Simulation summary

Crystal  Symmetry  Case  Theory  Remark  Result
As2Be2LiNa  P-3m1  neutral sodium vacancy (VNa), 54-atom host supercell, chemical potentials taken from the elemental phases  GGA-PBEsol  doubtful  E_form 2.00 eV
Mo4Si3W2  C2  -  PBEsol+DMFT  -  maximum dynamically screened moment of a d shell in the paramagnetic state 0.090 μB; highest instantaneous on-site magnetic moment of the d electrons 1.761 μB; effective mass enhancement 1.075
AgBiIn  F-43m  (110) facet, d_slab = 9.6 Å  HSE  doubtful  DOS within ~0.2 eV of E_F 0.458 states/eV per atom
MoPt4W  -  (110) thin film, approximately 8 Å thick, with Fe on the outermost Mo sites  HSE  doubtful  DOS within ~0.2 eV of E_F 0.523 states/eV per atom